Computed values

HSE06 hybrid DFT gives a neutral V_La center in Al₃Ni₂La (space group #191) (36-atom cell) a DOS near EF (about ±0.4 eV) of 0.483 states/eV per atom.
DFT (PBEsol) gives a Mg_Au center in A15 AuTa₃ (1 in 8) a DOS near EF (about ±0.4 eV) of 1.061 states/eV per atom.
TASK gives a neutral Yᵢ center in NiIrY₂B₂N₂ (space group #115) (32-atom cell) a DOS near EF (about ±0.4 eV) of 0.270 states/eV per atom.
DFT (PBEsol) predicts that a Ni_Ru center (site 2 of 2) in Co₅Rh₃Ru₂ (space group #156) (25% Ni) has a DOS near EF (about ±0.4 eV) of 1.234 states/eV per atom, a spin polarization near EF of -10.10 %, a total spin moment ms of the cell of 17.89 Bohr magnetons and a highest spin moment of any atom of 1.783 Bohr magnetons.
HSE06 hybrid DFT gives CdZnZr₄Mg₄ (space group #65) a DOS near EF (about ±0.4 eV) of 0.645 states/eV per atom and a highest Gamma-point phonon wavenumber of the calculated cell of 266.7 cm^-1.
DFT-LDA predicts that W substituting for Pu in PuIr2 (space group Fd-3m) (1 in 8) has a DOS near EF (about ±0.4 eV) of 2.092 states/eV per atom, a spin polarization near EF of 60.56 %, a total spin moment ms of the cell of 32.15 Bohr magnetons and a highest spin moment of any atom of 4.632 Bohr magnetons.
r²SCAN+rVV10 gives Pt substituting for Rh (site 1 of 2) in MoRh2 (space group Pnma) (1 in 16) a DOS near EF (about ±0.4 eV) of 0.662 states/eV per atom.
r2SCAN meta-GGA gives a neutral La vacancy (next to 7 Ga and 4 La) in La3Ga3Al (space group P-1) (28-atom cell) a DOS near EF (about ±0.4 eV) of 0.663 states/eV per atom.
r²SCAN+D3(BJ)+SOC predicts that a Zn_Ga center in GaPt₂Ti (space group #59) (1 in 8) has a DOS near EF (about ±0.4 eV) of 0.521 states/eV per atom.
HSE06 hybrid DFT predicts that an Al_Mo center in Ga₂Mo₂C (space group #194) (1 in 16) has a DOS near EF (about ±0.4 eV) of 0.295 states/eV per atom.
r²SCAN+rVV10 predicts that a Rh_Ag center in alpha′-InAg₃ (space group #221) (1 in 24) (remark: doubtful: the average over energy may be far from the value at the Fermi level itself, and can even change the other way) has a DOS near EF (about ±0.4 eV) of 0.322 states/eV per atom.
rev-vdW-DF2 gives a neutral Nᵢ center in MoTa₈ (space group #139) (27-atom cell) (remark: doubtful) a DOS near EF (about ±0.4 eV) of 1.029 states/eV per atom.